Calculated properties

Q: What does r2SCAN+rVV10 with HSE06 band edges give for a Tl_Pb center in clausthalite (lead monoselenide)?
A: The acceptor level (-1/0) above Ev is 0.00 eV and the acceptor level (-1/0) below Ec is 0.72 eV.

Q: What does r2SCAN+rVV10 with HSE06 band edges give for a Tm_W center in 2H-tungsten(IV) sulfide [P63/mmc, #194] (remark: further charges may be stable; 4f levels left out)?
A: The acceptor level (-1/0) above Ev is 0.12 eV and the acceptor level (-1/0) below Ec is 1.46 eV.

Task: estimate the PBE0 result for the Ca_Ga–V_Ga complex in monoclinic gallia (remark: Ca_Ga–v_Ga(+3) can rearrange into a lower defect; the host may rearrange around Ca_Ga–v_Ga(+3); Ca_Ga–v_Ga(0) can rearrange into a lower defect; Ca_Ga–v_Ga can rearrange into a lower defect).
Answer: transition level (0/+3) above Ev 0.88 eV

Task: estimate the HSE06 hybrid DFT result for a K_Ba center in Ba2MgGa2P4 [C2/m, #12].
Answer: transition level (-1/+1) above Ev 0.59 eV and transition level (-1/+1) below Ec 0.33 eV

Q: What does r2SCAN with HSE06 band edges give for an O_i center in Y3CuO6 [P-1, #2] (remark: further charges may be stable)?
A: The acceptor level (-1/0) above Ev is 1.76 eV, the acceptor level (-1/0) below Ec is 0.49 eV, the double acceptor level (-2/-1) above Ev is 2.00 eV and the double acceptor level (-2/-1) below Ec is 0.26 eV.

Task: estimate the DD-RSH-CAM result for interstitial Pt in Na2PtH6 [Fm-3m].
Answer: acceptor level (-1/0) above Ev 5.31 eV, acceptor level (-1/0) below Ec 0.74 eV, double acceptor level (-2/-1) above Ev 5.77 eV and double acceptor level (-2/-1) below Ec 0.29 eV

Task: estimate the HSE06 hybrid DFT result for Cr on Mg's site in Cu2MgSiSe4 [Pmn21].
Answer: acceptor level (-1/0) above Ev 1.34 eV and acceptor level (-1/0) below Ec 0.84 eV

Task: estimate the HSE06 hybrid DFT result for the As_N–Li_i complex in wurtzite gallium mononitride.
Answer: double donor level (+1/+2) above Ev 0.01 eV and double donor level (+1/+2) below Ec 3.18 eV